{"compound": "Ga2O3 with an amorphous structure", "system": "Ga atom (bonded to 6 O; 3.95 Å from the defect) at interstitial H (charge -1; as H on metal; nearest metals Ga at 1.5 Å, Ga at 2.4 Å, Ga at 3.1 Å, Ga at 3.2 Å and Ga at 3.3 Å)", "method": "r2SCAN", "remark": "not checked against measurements; a learned potential made the glass; usually not the lowest form at this charge; without the cell's charged background, about 0.2 eV higher per unit of positive charge; with the core hole its sign may differ", "ΔE_B(Ga 1s, initial state) with respect to the pristine-film Ga average [eV]": -0.42, "Ga 1s BE shift (initial state only, same atom, defective minus pristine) [eV]": -0.10}
{"compound": "amorphous In-Ga oxide (In:Ga = 1:5)", "system": "Ga atom (neighbours O at 1.81, 1.89 and 1.89 Å; H at 1.59 Å; nearest metal Ga at 3.12 Å; 1.59 Å from the defect) at an O vacancy holding one H (charge +1; as H on metal; the missing O was bonded to 3 Ga; nearest metals Ga at 1.8 Å, Ga at 1.9 Å, Ga at 2.2 Å, Ga at 3.6 Å and Ga at 3.8 Å)", "method": "r2SCAN", "remark": "not checked against measurements; a learned potential made the glass; without the cell's charged background, about 0.2 eV higher per unit of positive charge; with the core hole its sign may differ", "ΔE_B(Ga 1s, initial state) with respect to the pristine-film Ga average [eV]": 0.41, "Ga 1s BE shift (initial state only, same atom, defective minus pristine) [eV]": 0.09}
{"compound": "amorphous Ga-Zn oxide (Ga:Zn = 2:1)", "system": "Ga atom (bonded to 4 O; 2.51 Å from the defect) at interstitial H (charge -1; as a hydroxyl; nearest metals Ga at 2.5 Å, Zn at 2.5 Å, Ga at 2.5 Å, Ga at 2.7 Å and Ga at 2.8 Å)", "method": "r2SCAN", "remark": "not checked against measurements; a learned potential made the glass; metals trap two of the electrons; without the cell's charged background, about 0.2 eV higher per unit of positive charge; with the core hole its sign may differ", "ΔE_B(Ga 1s, initial state) with respect to the pristine-film Ga average [eV]": -0.01, "Ga 1s BE shift (initial state only, same atom, defective minus pristine) [eV]": 0.09}
{"compound": "non-crystalline Ga-Zn oxide of metal composition Ga:Zn = 5:1", "system": "Ga atom (bonded to 4 O; 2.88 Å from the defect) at an O vacancy holding one H (charge +1; as H on metal; the missing O was bonded to 2 Ga and 1 Zn; nearest metals Ga at 1.8 Å, Ga at 2.2 Å, Zn at 2.4 Å, Ga at 2.9 Å and Ga at 3.1 Å)", "method": "r2SCAN", "remark": "not checked against measurements; a learned potential made the glass; without the cell's charged background, about 0.2 eV higher per unit of positive charge; with the core hole its sign may differ", "ΔE_B(Ga 1s, initial state) with respect to the pristine-film Ga average [eV]": 0.32, "Ga 1s BE shift (initial state only, same atom, defective minus pristine) [eV]": 0.06}